Within HSE06 + spin-orbit coupling, Sn4TeSe2S in P2/m is found to have an intrinsic thermopower at 300 K of -44 uV/K, an intrinsic thermopower at 600 K of -32 uV/K and an intrinsic thermopower at 900 K of 0 uV/K.
FeNaO8Se2 in C2/m was studied in r2SCAN+U and HSE06, where its vibrational frequency with the highest IR intensity equals 770 cm-1, its IR intensity of the most intense mode equals 1961 km/mol, its ΣI_IR equals 7389 km/mol and its highest longitudinal-optic (LO) polar mode frequency equals 996 cm-1.
Within r2SCAN+U+rVV10 and HSE06, O9Re2V in Cmc21 is found to have a maximum e33 over all directions of 0.13 C/m², an effective d33 along the optimum direction of 4.1 pC/N, a largest piezoelectric shear constant d of 7.4 pC/N, a magnitude of the piezoelectric charge constant under hydrostatic pressure of 1.5 pC/N, a maximum longitudinal piezoelectric voltage coefficient of 84.6 mV m/N and a maximum thickness-mode electromechanical coupling coefficient k_t² of 0.6 %.
Within r2SCAN, As4CdGa4S in R3m (calculated at 300 K) is found to have a median heat-carrier speed in the most thermally conductive direction of 1.8 km/s and a median lifetime of the phonons responsible for heat conduction along the easiest heat-flow direction of 33 ps.